We ran HSE06-D3(BJ)//r2SCAN+rVV10 with a ωB97M-V cluster correction on the etch step (*O)3SiF + FNO(g) → (*O)2SiF2 + *ONO (FNO breaking the Si-O back bond) on α-cristobalite SiO2(101) with 4.9 F per nm² (1.63 nm² cell) (remark: r2SCAN+rVV10 missed its lab check on barriers; a lower path may exist) and found that its intrinsic activation barrier (referenced to the adsorbed reactants) is 0.68 eV, its E(TS) − E(separated reactants) is 0.48 eV, its E_a,rev is 0.05 eV and its effective activation energy E_a,eff (greatest rise from any state to any later state) is 0.70 eV.

When the reaction SiH2Cl2(g) → SiHCl2* + H* (dissociative adsorption) at the two atoms of the upper terrace's last dimer (bare Si and bare Si) on clean vicinal Si(001)-2×1 with rebonded SB steps (4.73 nm² cell) is calculated with RPBE//r2SCAN+rVV10 (remark: r2SCAN+rVV10 missed its lab check on barriers; the steps were kept buckled, though a level form with spins is lower in some methods), the transition-state energy relative to the adsorbed state is 0.11 eV, the apparent activation energy (TS relative to the separated reactants) is 0.35 eV, the E_a,rev is 1.96 eV and the ΔE‡_overall, largest rise from any state to a subsequent one is 0.35 eV.

We ran rev-vdW-DF2//r2SCAN+rVV10 on the reaction SiH3* → SiH2* + H* (decomposition of an adsorbed fragment; the group's H moves to a surface Ge atom that is three or more bonds from its site, and its Si atom bonds to a surface Ge atom that is two bonds from its site) at the two atoms of one dimer (Ge-SiH3 and Ge-H) on otherwise clean Si(001)-2×1, with its top layer of Ge (2.36 nm² cell) (remark: r2SCAN+rVV10 missed its lab check on barriers; a state with two lone dangling bonds may have a lower, spin-polarized form) and found that its ΔE‡ is 1.37 eV and its E_a,rev is 0.91 eV.

When the etch step (*N)3SiF + HF(g) → (*N)2SiF2 + *NH (HF breaking the Si-N back bond) on amorphous Si3N4 with 4.3 F and 4.3 NH per nm² (at the Si that starts bonded to F at 1.58, N at 1.73, N at 1.77 and N at 1.80 Å, whose 1.80 Å bond breaks, 1.16 nm² cell) is calculated with HSE06-D3(BJ)//r2SCAN+rVV10 (remark: r2SCAN+rVV10 missed its lab check on barriers; its edge-sharing tetrahedra may be unusually reactive; one patch of a glass that a learned potential made; one site of one small amorphous model; the surface is metastable, as it has a lower form), the intrinsic activation barrier (referenced to the adsorbed reactants) is 1.13 eV, the E(TS) − E(separated reactants) is 0.66 eV and the E_a,rev is 2.57 eV.

When the reaction SiMe3(NMe2) → SiMe3* + NMe2* (SiMe3(NMe2) = (dimethylamino)trimethylsilane) on pristine Cu(111) (0.88 nm² cell) is calculated with r2SCAN+rVV10 (remark: this method missed its lab check on barriers), the ΔE‡ (from the adsorbed state) is 1.80 eV and the apparent barrier (transition state vs. separated reactants) is 0.87 eV.